Computed values

Q: What does r2SCAN+rVV10 give for the reaction Si-Si + NH3 → Si-NH2 + H-Si of one molecule with one Si-Si bond in a-SiO_x with x = 1.5 (simulation cell: Si44O66) (at one 2.34 Å bond picked as typical, with the attacked Si bonded to 2 O and 2 Si, and the leaving Si to 4 Si at angles of 96°, 97° and 104° to the bond, in the product) (remark: the glass is a bond-switching model)?
A: The QTAIM charge of the attacked Si center is 2.37 e, the leaving Si Bader charge is 0.81 e, the Bader charge on the N atom of the molecule is -1.63 e and the partial charge (Bader) on the transferred H is -0.60 e.

Task: estimate the r2SCAN+rVV10 result for the reaction Si-O + HF → Si-F + H-O of one molecule with one Si-O bond in a-SiO2 (1 OH per 6 Si, Si36O75H6 supercell) (precursor state, intact molecule beside a representative 1.62 Å bond in a 142° Si–O–Si bridge, target Si bound to 4 O, departing O to 2 Si) (remark: the glass is a bond-switching model).
Answer: QTAIM charge of the attacked Si center 3.25 e, leaving O Bader charge -1.63 e, Bader charge on the F atom of the molecule -0.80 e and partial charge (Bader) on the transferred H 0.75 e

Task: estimate the r2SCAN+rVV10 result for the reaction Si-C + H2 → Si-H + H-C of one molecule with one Si-C bond in amorphous SiBCN with 8% H (modelled as Si28B24N54C8H10) (at one 1.77 Å bond picked for a low transition state and for a low product, with the attacked Si bonded to 2 N and 1 C, and the leaving C to 1 B and 2 Si at angles of 110° and 117° to the bond, in the product) (remark: the glass is a bond-switching model; other bonds change too; the attacked bond doesn't fully break).
Answer: QTAIM charge of the attacked Si center 2.88 e, leaving C Bader charge -2.07 e, Bader charge on the attacking H atom of the molecule -0.66 e and partial charge (Bader) on the transferred H 0.04 e

Task: estimate the r2SCAN+rVV10 result for the reaction Si-O + HCl → Si-Cl + H-O of one molecule with one Si-O bond in silicon oxycarbide (amorphous, 9 at% C, 0 at% H, model formula Si42C10O64) (in the final state after cleaving one typical 1.67 Å bond of a 131° Si–O–Si bridge, attacked Si center with 3 O and 1 C ligands, leaving O linked to 2 Si) (remark: the glass is a bond-switching model).
Answer: QTAIM charge of the attacked Si center 3.06 e, leaving O Bader charge -1.50 e, Bader charge on the Cl atom of the molecule -0.76 e and partial charge (Bader) on the transferred H 0.68 e

Task: estimate the r2SCAN+rVV10 result for the reaction Si-O + H2O → Si-OH + H-O of one molecule with one Si-O bond in non-crystalline SiOCN with 11 atom % H (represented by Si40O40N18C10H14) (one 1.65 Å bond screened for a low transition-state energy, first shell of attacked Si: 2 O and 2 N, of leaving O: 2 Si at 134° from the bond, molecule at the site but not yet reacted) (remark: the glass is a bond-switching model).
Answer: QTAIM charge of the attacked Si center 3.18 e, leaving O Bader charge -1.63 e, Bader charge on the O atom of the molecule -1.25 e and partial charge (Bader) on the transferred H 0.62 e

Q: What does r2SCAN+rVV10 give for the reaction Si-O + H2O → Si-OH + H-O of one molecule with one Si-O bond in p-OSG (SiCOH) with 2 CH3 per 3 Si (cell composition Si27C18O45H54) (pre-reaction complex at one representative 1.63 Å Si–O bond, attacked Si coordinated by 3 O and 1 C, leaving O by 2 Si, Si–O–Si angle 133°) (remark: the glass is a bond-switching model)?
A: The QTAIM charge of the attacked Si center is 3.15 e, the leaving O Bader charge is -1.64 e, the Bader charge on the O atom of the molecule is -1.26 e and the partial charge (Bader) on the transferred H is 0.61 e.

Task: estimate the r2SCAN+rVV10 result for the reaction Si-O + NH3 → Si-NH2 + H-O of one molecule with one Si-O bond in organosilicate glass (SiCOH) with CH2 as a quarter of its bridges (modelled as Si32C16O48H32) (at one 1.62 Å bond picked for a low transition state, with the attacked Si bonded to 4 O, and the leaving O to 2 Si at an angle of 135° to the bond, at the transition state) (remark: the glass is a bond-switching model).
Answer: QTAIM charge of the attacked Si center 3.23 e, leaving O Bader charge -1.53 e, Bader charge on the N atom of the molecule -1.50 e and partial charge (Bader) on the transferred H 0.57 e

Task: estimate the r2SCAN+rVV10 result for the reaction Si-H + H2 → Si-H + H2 of one molecule with one Si-H bond in amorphous SiCN:H dielectric whose H atomic fraction is 39% (represented by Si36N22C28H54) (at one 1.49 Å bond picked as typical, with the attacked Si bonded to 1 H, 1 N and 2 C, and the leaving H to 1 Si, in the product) (remark: the glass is a bond-switching model).
Answer: QTAIM charge of the attacked Si center 2.83 e and Bader charge on the attacking H atom of the molecule -0.67 e

Q: What does r2SCAN+rVV10 give for the reaction Si-O + HCl → Si-Cl + H-O of one molecule with one Si-O bond in amorphous carbon-doped silicon oxide (SiCOH) with a methyl/Si molar ratio of one third (represented by Si30C10O55H30) (at one 1.63 Å bond picked for a low product, with the attacked Si bonded to 3 O and 1 C, and the leaving O to 2 Si at an angle of 151° to the bond, at the transition state) (remark: the glass is a bond-switching model)?
A: The QTAIM charge of the attacked Si center is 3.03 e, the leaving O Bader charge is -1.53 e, the Bader charge on the Cl atom of the molecule is -0.71 e and the partial charge (Bader) on the transferred H is 0.65 e.

Task: estimate the r2SCAN+rVV10 result for the reaction Si-N + H2O → Si-OH + H-N of one molecule with one Si-N bond in amorphous silicon nitride with excess silicon and 13 at.% incorporated H (SiN:H, simulated as Si52N56H16) (product, from one representative scissile bond (1.71 Å) with the attacked Si centre bound to 4 N and the leaving-group N bound to 3 Si at 105° and 117° to the scissile bond) (remark: the glass is a bond-switching model; other bonds change too; the attacked bond doesn't fully break).
Answer: QTAIM charge of the attacked Si center 3.12 e, leaving N Bader charge -2.00 e, Bader charge on the O atom of the molecule -1.49 e and partial charge (Bader) on the transferred H 0.42 e

Q: What does r2SCAN+rVV10 give for the reaction Si-C + NH3 → Si-NH2 + H-C of one molecule with one Si-C bond in amorphous hydrogenated silicon carbide (a-SiC:H) containing 42 at.% hydrogen (Si40C44H60 model) (at one 1.91 Å bond picked for a low transition state and for a low product, with the attacked Si bonded to 1 H and 3 C, and the leaving C to 1 H and 3 Si at angles of 101°, 103° and 131° to the bond, with the molecule beside it, before it reacts) (remark: the glass is a bond-switching model)?
A: The QTAIM charge of the attacked Si center is 2.71 e, the leaving C Bader charge is -2.04 e, the Bader charge on the N atom of the molecule is -1.20 e and the partial charge (Bader) on the transferred H is 0.40 e.

Q: What does r2SCAN+rVV10 give for the reaction Si-O + NH3 → Si-NH2 + H-O of one molecule with one Si-O bond in fluorosilicate glass (SiOF) with 7% F (modelled as Si36F8O68) (at one 1.63 Å bond picked for a low transition state and for a low product, with the attacked Si bonded to 4 O, and the leaving O to 2 Si at an angle of 123° to the bond, at the transition state) (remark: the glass is a bond-switching model)?
A: The QTAIM charge of the attacked Si center is 3.22 e, the leaving O Bader charge is -1.56 e, the Bader charge on the N atom of the molecule is -1.53 e and the partial charge (Bader) on the transferred H is 0.58 e.

Q: What does r2SCAN+rVV10 give for the reaction Si-O + HF → Si-F + H-O of one molecule with one Si-O bond in SiO2 (amorphous, densified) (post-reaction structure for one scissile bond (1.65 Å, chosen for a low TS), attacked Si center bound to 4 O, leaving-group O to 2 Si at 123° to the scissile bond) (remark: the glass is a bond-switching model)?
A: The QTAIM charge of the attacked Si center is 3.28 e, the leaving O Bader charge is -1.46 e, the Bader charge on the F atom of the molecule is -0.86 e and the partial charge (Bader) on the transferred H is 0.66 e.

Q: What does r2SCAN+rVV10 give for the reaction Si-O + HF → Si-F + H-O of one molecule with one Si-O bond in amorphous Al2SiO5 network (at one 1.72 Å bond picked for a low transition state, with the attacked Si bonded to 5 O, and the leaving O to 1 Si and 2 Al at angles of 98° and 132° to the bond, before the molecule comes) (remark: a learned potential made the glass)?
A: The QTAIM charge of the attacked Si center is 3.25 e and the leaving O Bader charge is -1.65 e.

Task: estimate the r2SCAN+rVV10 result for the reaction Si-O + H2O → Si-OH + H-O of one molecule with one Si-O bond in amorphous SiOₓ with x = 1.75 (modelled as Si40O70) (at one 1.63 Å bond picked for a low transition state, with the attacked Si bonded to 4 O, and the leaving O to 2 Si at an angle of 137° to the bond, at the transition state) (remark: the glass is a bond-switching model).
Answer: QTAIM charge of the attacked Si center 3.27 e, leaving O Bader charge -1.54 e, Bader charge on the O atom of the molecule -1.39 e and partial charge (Bader) on the transferred H 0.66 e

Task: estimate the r2SCAN+rVV10 result for the reaction Si-O + H2 → Si-H + H-O of one molecule with one Si-O bond in amorphous HfSiO4 (at one 1.62 Å bond picked as typical, with the attacked Si bonded to 4 O, and the leaving O to 2 Si at an angle of 133° to the bond, with the molecule beside it, before it reacts) (remark: a learned potential made the glass).
Answer: QTAIM charge of the attacked Si center 3.25 e, leaving O Bader charge -1.63 e, Bader charge on the attacking H atom of the molecule 0.00 e and partial charge (Bader) on the transferred H 0.00 e